DFT results

r2SCAN gives Sn2HfSiO8 [P2] (on the lattice of Sn2GeSiO8) (remark: doubtful) a hole mass (harmonic mean over directions) of 2.197 m_e.

r2SCAN predicts that TaAs [I41md] has a volume of 17 Å³/atom.

PBE+U gives LiBa2Fe3O6 [Fmmm] a lattice constant a of 8.563 Å, a lattice constant b of 11.76 Å and a lattice constant c of 14.30 Å.

HSE06 predicts that scandium gallium aluminum oxide (Sc₂GaAlO₆) [R3] has a calculated band gap of 6.3 eV.